[rev-vdW-DF2] NH3 adsorbed on Ru(10-15) precovered with 1.2 dmpd per nm², 1.69 nm² cell, dmpd: 2,4-dimethylpentadienyl (remark: this method missed its lab check on clean surfaces): adsorption energy (negative if bound) = -1.21 eV
[r2SCAN+rVV10//rev-vdW-DF2] Al(CH3)2Cl on Al/Ni-terminated NiAl(110) with preadsorbed Cp (3.7 nm⁻²), cell cross-section 1.64 nm^2 (remark: the same calculation in rev-vdW-DF2 missed its lab check on clean surfaces): adsorption energy (negative if bound) = -0.81 eV